{"compound": "LiYRuH6", "space_group": "No. 216", "method": "HSE", "computed Eg^dir [eV]": 4.09, "computed Eg (with SOC) [eV]": 3.99}
{"compound": "BiMgInCl6", "space_group": "P-31c", "method": "r2SCAN+rVV10", "elastic shear modulus [GPa]": 6.0, "Young's modulus [GPa]": 16.3, "Poisson's ratio (μ)": 0.36, "ρ_calc [g/cm^3]": 3.49, "bulk modulus −V(∂P/∂V) [GPa]": 16.6, "universal anisotropy": 3.0}
{"compound": "CuNiIrS4", "space_group": "No. 74", "method": "HSE", "computed Eg (with SOC) [eV]": 0.00}
{"compound": "Y3Sc2S7", "space_group": "No. 12", "method": "r²SCAN", "NN Sc–S separation [Å]": 2.55, "NN Y–S separation [Å]": 2.68}
{"compound": "BaIn2O4", "space_group": "No. 11", "method": "r²SCAN", "elastic shear modulus [GPa]": 43.0, "Young's modulus [GPa]": 114, "Poisson's ratio (μ)": 0.33, "ρ_calc [g/cm^3]": 6.50, "bulk modulus −V(∂P/∂V) [GPa]": 110, "universal anisotropy": 0.93}
{"compound": "Ti3MoIr2", "space_group": "No. 123", "method": "r²SCAN", "resistivity–mean free path product along the worst axis [×10⁻¹⁶ Ω m²]": 26.8}
{"compound": "Fe4Co5", "space_group": "No. 139", "method": "r²SCAN", "⟨V_Bader⟩(Fe) [Å^3]": 11.0, "⟨V_Bader⟩(Co) [Å^3]": 11.6}
{"compound": "Na2PaUS6", "space_group": "No. 14", "method": "r²SCAN", "NN U–S separation [Å]": 2.61, "NN Pa–S separation [Å]": 2.63, "NN Na–S separation [Å]": 2.89}
{"compound": "ordered ZnGa1.5Al3.5", "space_group": "No. 10", "method": "r²SCAN", "bare plasma frequency ωpl [eV]": 8.20, "root-mean-square Fermi velocity [×10⁵ m/s]": 11.2, "bulk resistivity × electron mean free path [×10⁻¹⁶ Ω m²]": 8.77, "smallest principal plasma frequency [eV]": 7.59, "maximum plasma frequency [eV]": 8.54, "product of resistivity and electron mean free path along the most favourable axis [×10⁻¹⁶ Ω m²]": 8.14}
{"compound": "LaSc2Ag2Sn2", "space_group": "R-3m", "method": "r²SCAN", "bulk modulus [GPa]": 68}
{"compound": "Mg5In6Al", "space_group": "No. 71", "method": "r²SCAN", "real part ε1 of the complex permittivity for 633 nm light": -37, "absorptive part ε2 of the complex permittivity for 633 nm light": 26}
{"compound": "copper manganite", "space_group": "No. 74", "method": "r2SCAN+U", "formation energy from the elements [eV atom⁻¹]": -1.65}
{"compound": "BaAg2In2", "space_group": "Pnma", "method": "r²SCAN", "bare plasma frequency ωpl [eV]": 3.46, "root-mean-square Fermi velocity [×10⁵ m/s]": 4.51, "bulk resistivity × electron mean free path [×10⁻¹⁶ Ω m²]": 20.4, "smallest principal plasma frequency [eV]": 2.66, "maximum plasma frequency [eV]": 4.28, "product of resistivity and electron mean free path along the most favourable axis [×10⁻¹⁶ Ω m²]": 13.6}
{"compound": "Cs2Nb3O5Cl7", "space_group": "No. 15", "method": "r2SCAN+rVV10", "NN Nb–O separation [Å]": 1.79, "NN Nb–Cl separation [Å]": 2.40, "NN Cs–Cl separation [Å]": 3.34}
{"compound": "Sc2Cu3Ga", "space_group": "R-3m", "method": "r²SCAN", "volume per atom [A^3/atom]": 15.3}
{"compound": "TiCu2Au2", "space_group": "C2/m", "method": "r²SCAN", "absorptive part of the interband relative permittivity at 0.5 eV": 36, "absorptive part of the interband relative permittivity at 0.75 eV": 27, "absorptive part of the interband relative permittivity at 1 eV": 29, "absorptive part of the interband relative permittivity at 1.25 eV": 36, "absorptive part of the interband relative permittivity at 1.5 eV": 34, "absorptive part of the interband relative permittivity at 2 eV": 21}
{"compound": "Ga2Sn2Bi", "space_group": "P4/mbm", "method": "r2SCAN+rVV10", "formation energy from the elements [eV atom⁻¹]": 0.16}
{"compound": "NaBa2ReN4", "space_group": "P21/m", "method": "r²SCAN", "DOS effective mass md* of the conduction band [m_e]": 0.97, "Nc at room temperature [cm⁻³]": 2.4e+19, "energy offset of the second conduction band from the first [eV]": 0.63, "hole effective mass mp* [m_e]": 6.5, "m*_DOS,h [m_e]": 13, "effective density of states in the valence band at room temperature [cm⁻³]": 1.2e+21}
{"compound": "Sr2La2MgMnO8", "space_group": "Pmm2", "method": "r2SCAN+U", "NN Mn–O separation [Å]": 1.86, "NN Mg–O separation [Å]": 1.98, "NN La–O separation [Å]": 2.32, "NN Sr–O separation [Å]": 2.38}
{"compound": "V2CrNi", "space_group": "P4/mmm", "method": "r²SCAN", "TC [K]": 977, "magnetic transition temperature from mean-field theory (MFT) [K]": 1500, "Curie–Weiss temperature [K]": -2000, "bandwidth of spin-wave excitations [meV]": 641}
{"compound": "CaCuIn4", "space_group": "No. 63", "method": "r²SCAN", "resistivity–mean free path product along the worst axis [×10⁻¹⁶ Ω m²]": 20.8}
{"compound": "Zr3NiRh2", "space_group": "No. 65", "method": "r²SCAN", "real part ε1 of the complex permittivity for 633 nm light": -3.2, "absorptive part ε2 of the complex permittivity for 633 nm light": 11}
{"compound": "Na4Ca2SnP4", "space_group": "Cc", "method": "r2SCAN+rVV10", "main component Vzz of the EFG tensor at Sn [×10²¹ V/m²]": -4.23, "EFG asymmetry parameter η at the Sn site": 0.90}
{"compound": "MgCdS2", "space_group": "P-4m2", "method": "r²SCAN", "mean Bader effective charge QB of Mg [e]": 1.68, "mean Bader effective charge QB of Cd [e]": 0.94, "mean Bader effective charge QB of S [e]": -1.31}
{"compound": "KAgZnSe2", "space_group": "No. 67", "method": "r2SCAN+rVV10", "conduction-band effective mass [m_e]": 0.28}
{"compound": "BaAg2CrS4", "space_group": "No. 23", "method": "r²SCAN", "mean Bader effective charge QB of Ag [e]": 0.39, "mean Bader effective charge QB of Ba [e]": 1.53, "mean Bader effective charge QB of Cr [e]": 1.39, "mean Bader effective charge QB of S [e]": -0.93}
{"compound": "La2CoAl8", "space_group": "No. 123", "method": "r²SCAN", "absorptive part of the interband relative permittivity at 0.5 eV": 26, "absorptive part of the interband relative permittivity at 0.75 eV": 21, "absorptive part of the interband relative permittivity at 1 eV": 29, "absorptive part of the interband relative permittivity at 1.25 eV": 29, "absorptive part of the interband relative permittivity at 1.5 eV": 32, "absorptive part of the interband relative permittivity at 2 eV": 29}
{"compound": "BaMgZn2Ga2", "space_group": "P-3m1", "method": "r²SCAN", "formation energy from the elements [eV atom⁻¹]": -0.34}
{"compound": "CaY2Se4", "space_group": "No. 63", "method": "r2SCAN+rVV10", "main component Vzz of the EFG tensor at Ca [×10²¹ V/m²]": 2.73, "EFG asymmetry parameter η at the Ca site": 0.42, "absolute value of the nuclear quadrupole coupling constant of calcium [MHz]": 2.69, "highest ν_NQR(Ca) [MHz]": 0.566, "main component Vzz of the EFG tensor at Y [×10²¹ V/m²]": -2.86, "EFG asymmetry parameter η at the Y site": 0.23}
{"compound": "Y2IrPd3Ge4", "space_group": "P4mm", "method": "r²SCAN", "remark": "metallic, and in good metals electrons carry most of the heat", "Pugh ratio (K/G)": 3.89, "longitudinal elastic wave velocity (vl) [km s⁻¹]": 4.53, "transverse wave speed cT [km s⁻¹]": 1.98, "average sound velocity [km s⁻¹]": 2.24, "Debye temperature TD [K]": 254, "minimum lattice thermal conductivity [W/(m·K)]": 0.68}
{"compound": "ScNbPt2Sn2", "space_group": "No. 31", "method": "r²SCAN", "single-crystal elastic constant C44 [GPa]": 74.6, "single-crystal elastic constant C55 [GPa]": 74.5, "single-crystal elastic constant C66 [GPa]": 55.2}
{"compound": "TbMnSi", "space_group": "No. 129", "method": "r²SCAN", "NN Mn–Si separation [Å]": 2.56, "NN Tb–Si separation [Å]": 2.99}